According to HSE06, the (100) facet of BaNi2Ga2 intermetallic (space group I4/mmm) (6.2 Å slab) has a computed band gap of 0.00 eV.
At the HSE12s+SOC level, Sr2CaTcO6 (space group I4/m) shows a computed band gap of 0.00 eV.
According to HSE06, ordered CdSe0.5Te0.5 (space group I-42d) has a computed band gap of 1.42 eV.
According to HSE06, the (001) facet of clinopyroxene CaFeGe2O6 (5.2 Å slab) has a computed band gap of 3.03 eV.
At the HSE06 level, the (100) facet of TaNb2Ge2 (tantalum niobium germanide) (space group P4/mbm) (6.8 Å slab) shows a computed band gap of 0.00 eV.
According to r²SCAN, the (110) facet of MgWRh2 intermetallic (space group P4/mmm) (4.0 Å slab) has a computed band gap of 0.00 eV.
At the HSE06 level, the (100) facet of BaMg2AuZn intermetallic (space group I4mm) (6.7 Å slab) shows a computed band gap of 0.00 eV.
According to PBEsol, TiZr2Ga2 intermetallic (space group P4/mbm) has a computed band gap of 0.00 eV.
At the PBEsol+DMFT level, the (10-10) facet of FePt3 intermetallic (space group P63/mmc) (9.5 Å slab) shows a computed band gap of 0.00 eV.
According to PBEsol, Au3Ag intermetallic (space group Cmmm) has a computed band gap of 0.00 eV.
According to HISS+SOC, the (100) facet of Cs2TiClBr5 (space group I4mm) (3.7 Å slab) has a computed band gap of 3.48 eV.
At the HSE12s level, Fe3RuZn12 intermetallic (space group Amm2) (remark: not the ground state) shows a computed band gap of 0.00 eV.
At the PBEsol level, the (11-20) facet of hexagonal perovskite BaNiO3 (8.4 Å slab) shows a computed band gap of 0.50 eV.
According to r²SCAN, the (111) facet of Ca2RuH6 (calcium ruthenium hydride) (space group Fm-3m) (12.3 Å slab) has a computed band gap of 2.84 eV.
At the PBEsol level, ZrO2 (space group Pbcn) shows a computed band gap of 4.32 eV. Experimentally, ZrO2 (phase not stated) has a band gap of 5.8 eV (indirect).
At the HSE06 level, CaPt2AlGe (calcium platinum aluminum germanide) (space group P4/nmm) shows a computed band gap of 0.00 eV.
At the HSE06 level, ordered LaAs0.5P0.5 (space group P4/mmm) (remark: doubtful: the gap is so narrow that the bands may be crossed or inverted) shows a computed band gap of 0.08 eV.
According to r²SCANh, WInO4 (tungsten indium oxide) (space group P-3m1) has a computed band gap of 5.16 eV.
According to r²SCAN, VMn2As (vanadium manganese arsenide) (space group Fm-3m) has a computed band gap of 0.00 eV.
At the HSE06 level, the (10-10) facet of LuAgSn intermetallic (space group P63mc) (8.0 Å slab) shows a computed band gap of 0.00 eV.
According to HSE06, Ca2Zn2CuAl intermetallic (space group Cmcm) has a computed band gap of 0.00 eV.
According to DD-RSH-CAM, K2Cd2STe2 (space group C2/m) has a computed band gap of 2.79 eV.
According to PBEsol, the (100) facet of WGe2 (tungsten germanide) (space group Pnma) (6.4 Å slab) has a computed band gap of 0.00 eV.
According to HSE06, MgIn2SiO6 (space group I4/m) has a computed band gap of 2.21 eV.